DFT results

Formula, Symmetry, System, Theory, Result, measured
orthorhombic CuMg, #63, -, HSE06, mean density of states in a window of roughly ±0.2 eV centred on E_F 0.277 states/eV per atom; mean magnitude of the group velocity on the Fermi surface 11.19 10⁵ m/s, -
hexagonal Ir3YB2, #191, -, r2SCAN-L, mean density of states in a window of roughly ±0.2 eV centred on E_F 0.323 states/eV per atom, -
orthorhombic AlGaZn2La, #44, -, PBEsol, mean density of states in a window of roughly ±0.2 eV centred on E_F 0.288 states/eV per atom; Hill-averaged shear modulus G_H 51.67 GPa; modulus of elasticity (Hill average) 128.2 GPa; ħω_p (directional average) 4.393 eV; orientationally averaged ρλ figure of merit 18.08 10⁻¹⁶ Ω m²; Poisson's ratio ν_H in the Hill approximation 0.241, -
hexagonal Al3Pd2Y, #191, "(10-10) biaxial strain, ε = +3%", r2SCAN, mean density of states in a window of roughly ±0.2 eV centred on E_F 0.389 states/eV per atom; E(ε) − E(0) 23.68 meV per atom; mean biaxial stress (tension positive) 6.883 GPa, -
TaRh2Ni, P4/mmm, -, LDA, mean density of states in a window of roughly ±0.2 eV centred on E_F 0.825 states/eV per atom; mean magnitude of the group velocity on the Fermi surface 2.839 10⁵ m/s, -
tetragonal ScTiCu4SiAl, #123, -, LDA, mean density of states in a window of roughly ±0.2 eV centred on E_F 0.354 states/eV per atom, -
V2WTi2, R-3m, -, vdW-DF-cx, mean density of states in a window of roughly ±0.2 eV centred on E_F 1.485 states/eV per atom, -
HfNbNi, Ima2, on the lattice of TaNbNi, r2SCAN, mean density of states in a window of roughly ±0.2 eV centred on E_F 0.908 states/eV per atom; ħω_p (directional average) 3.682 eV; orientationally averaged ρλ figure of merit 12.11 10⁻¹⁶ Ω m², -
B2 RhMn, -, "(110) biaxial strain, ε = +0.8%", r2SCAN, mean density of states in a window of roughly ±0.2 eV centred on E_F 0.845 states/eV per atom; mean magnitude of the group velocity on the Fermi surface 3.987 10⁵ m/s; DOS spin polarization near E_F 65.70 %; maximum local spin moment 3.783 Bohr magnetons; E(ε) − E(0) 1.971 meV per atom; mean biaxial stress (tension positive) 2.583 GPa, "unstrained RhMn (tetragonal CuAu (L1_0) type, P4/mmm): ordered moment 2.3 μB (for Mn, 77 K, neutron diffraction)"
WPt, Pmma, -, LDA, mean density of states in a window of roughly ±0.2 eV centred on E_F 0.668 states/eV per atom; mean magnitude of the group velocity on the Fermi surface 3.948 10⁵ m/s, -
rhombohedral Ga2AsBi, #160, -, OFR2, mean density of states in a window of roughly ±0.2 eV centred on E_F 0.084 states/eV per atom, -
tetragonal Ga4Ti2Lu, #139, [001] axis strained uniaxially by +1.2%, r2SCAN, mean density of states in a window of roughly ±0.2 eV centred on E_F 0.720 states/eV per atom; E(ε) − E(0) 1.135 meV per atom; longitudinal stress in uniaxial tension (+) or compression (−) 1.722 GPa, -
Ca3InO, Pm-3m, -, LAK, mean density of states in a window of roughly ±0.2 eV centred on E_F 0.581 states/eV per atom, -
tetragonal Ga3ZnLa, #107, -, rVV10, mean density of states in a window of roughly ±0.2 eV centred on E_F 0.277 states/eV per atom, -
Ba2Sr3Pd, Immm, -0.8% biaxial strain in the (001) plane, PBEsol, mean density of states in a window of roughly ±0.2 eV centred on E_F 0.970 states/eV per atom; E(ε) − E(0) 0.604 meV per atom; mean biaxial stress (tension positive) -0.272 GPa, -
Al3Zn2Sn, P4/mmm, -, SOGGA, mean density of states in a window of roughly ±0.2 eV centred on E_F 0.437 states/eV per atom, -